DFT (r2SCAN) gives Na5PbO4 (Pmmn) a mean Bader charge on sodium atoms of 0.85 e, a mean Bader charge on lead atoms of 1.33 e and a mean Bader charge on oxygen atoms of -1.39 e.

DFT (r2SCAN) predicts that orthorhombic FeIrO8Pb2 (Cmmm, No. 65) has a mean Bader charge on lead atoms of 2.16 e, a mean Bader charge on iron atoms of 1.91 e, a mean Bader charge on iridium atoms of 2.11 e and a mean Bader charge on oxygen atoms of -1.04 e.

r²SCAN+U gives trigonal Cs2NiO6Pu (P-3m1, No. 164) a mean Bader charge on cesium atoms of 0.90 e, a mean Bader charge on nickel atoms of 1.32 e, a mean Bader charge on plutonium atoms of 2.68 e and a mean Bader charge on oxygen atoms of -0.97 e.

r²SCAN+U gives cubic CdO12Pu3Rb4 (Im-3m, No. 229) a mean Bader charge on rubidium atoms of 0.85 e, a mean Bader charge on cadmium atoms of 1.39 e, a mean Bader charge on plutonium atoms of 2.68 e and a mean Bader charge on oxygen atoms of -1.07 e.